First-principles data

According to HSE06+D3, SnHgAg2TeSe3 (space group Cm, monoclinic) has a calculated E_gap of 0.4 eV.

At the r²SCAN, with faces that a learned potential relaxed and DFT didn't level, BaZnSe2O6 (space group P21/c, monoclinic) shows a formation energy of a 5 nm nanoparticle from MLIP-relaxed slabs (no DFT relaxation) of -1.531 eV atom⁻¹.

At the r2SCAN level, a dilute Rh solute in ScZr5N4 (space group C2/m) shows a solution energy of Rh of 1.57 eV, a heat of solution of rhodium at its solubility limit of 3.16 eV and a misfit volume of Rh of -7.5 Å³.

At the r²SCAN+rVV10 level, the (10-11) surface of MoSe7F48 (space group R-3) shows a specific surface energy of 0.1 J/m².

At the r2SCAN level, IrInScO6 (space group P321, trigonal) shows a site magnetic moment (max.) of 1.11 Bohr magnetons, a saturation magnetisation μ_0M_s of 0.00 T and an E(lowest non-FM order) − E(FM) of -60 meV per magnetic atom.

At the r2SCAN level, the (101) surface plane of Cu2KS3 (space group P21/c, monoclinic) (remark: perhaps lowered by a distortion) shows a specific surface energy of 0.3 J/m².

At the r2SCAN level, corundum-type cobaltic oxide (no spin) shows a theoretical density of 6.54 g/cc and a cohesive energy per atom of 4.92 eV atom⁻¹. When Co2O3 (phase not stated) is measured, the density is 5.18 g/cm³ (288 to 298 K).

At the the study of doping limits (r²SCAN, against HSE06's band edges) level, In2CaP2 (space group P63/mmc, hexagonal) shows an n-type pinning energy below the CBM of -0.01 eV and a p-type pinning level E_pin − E_VBM of -1.16 eV.

At the r²SCAN+rVV10 level, the (001) surface plane of Ge2Te3 (space group C2/c, monoclinic) shows an ionisation energy of 5.3 eV.

At the r2SCAN level, AlCdAsSe (space group R3m, rhombohedral) shows a formation energy per atom of -0.7 eV atom⁻¹.

According to r²SCAN+rVV10, Sc5Sb4Te (space group Immm, orthorhombic) has a cell volume per atom of 25 Å3/atom.

According to r2SCAN, the (0001) surface plane of BiTl4 (space group R-3m, rhombohedral) (remark: on the first side of (0001), nearest to Tl) has an energy barrier for dissociating gaseous H2 on the surface (r²SCAN) of 1.7 eV, a r²SCAN co-adsorption energy of adjacent H2 fragments of 1.21 eV and an ETS for H2 dissociation in r2SCAN of 1.70 eV.

At the r2SCAN level, the (211) surface plane of cubic Laves phase Ir2Ca shows a specific surface energy of 1.9 J/m².

According to r²SCAN+rVV10, BiSn2Ga (space group R3m, rhombohedral) has a B0 of 45 GPa.

At the r²SCAN+rVV10 level, NiZr2As2 (space group P63/mmc, hexagonal) shows a calculated E_gap of 0.0 eV.

According to HSE06, AlBeLa3S7 (space group P63, hexagonal) has a calculated Eg^dir of 3.27 eV and a calculated Eg (with SOC) of 2.99 eV.

At the RPBE level, the (010) surface plane of Ag17Cu23 (space group P1, triclinic) shows a specific surface energy of 0.7 J/m².

At the PBEsol level, La12Ni23Rh36Be (space group P-6m2) shows a cell volume per atom of 16 Å3/atom.

According to r2SCAN, Ag32O15 (space group P-43m) (no spin) has a formation energy per atom of -0.1 eV atom⁻¹.

According to r2SCAN, Ba2Pt5Cu5 (space group Pmmm) has a cell volume per atom of 18 Å3/atom.

According to HSE06, AgHf2N (space group P63/mmc, hexagonal) has a theoretical density of 12.25 g/cc and a decomposition energy (negative if stable) of 102 meV per atom.

At the r²SCAN+rVV10 level, HgCu2O4 (space group P-1, triclinic) shows a calculated Eg^dir of 0.77 eV and a calculated Eg (with SOC) of 0.22 eV.

At the r2SCAN level, Cu2BaGeS4 (space group P3121, trigonal) shows a formation energy per atom of -1.0 eV atom⁻¹.

According to HSE06+D3, a neutral vacant Se site (VSe) in In3AsSe6 (space group P-1, triclinic) (Se-rich) has a formation energy E_f of 1.7 eV.

At the r2SCAN level, Rh4Pu2Li3 (space group P-3m1, trigonal) shows a magnetization M of 1.0 μB per atom.

According to HSE06, Ca2BiO6As (space group Cmc21, orthorhombic) has a calculated Eg^dir of 4.58 eV.

At the r2SCAN level, the (42-1) surface of Y2MoO6 (space group C2/c) shows an ionisation energy of 6.5 eV.

According to r²SCAN+U, Mo16SnMg7O32 (space group I-42m, tetragonal) has a cell volume per atom of 12 Å3/atom.

At the r2SCAN level, ScS (scandium monosulfide) (space group P63/mmc, hexagonal) (no spin) shows a formation energy per atom of -2.1 eV atom⁻¹. Experiment gives ScS (NaCl type, Fm-3m) a formation enthalpy of -413 kJ/mol (298 K).

At the r2SCAN level, the (012) surface plane of Al8Cu4Ag4Te15S (space group P1, triclinic) shows a specific surface energy of 0.4 J/m².

At the r²SCAN+rVV10 level, CuSr (space group Pm-3m, cubic) shows a magnetization M of 0.0 μB per atom.

At the r²SCAN+U level, the (110) surface plane of Cu3Mo2O10H2 (space group P-1, triclinic) shows a specific surface energy of 0.4 J/m².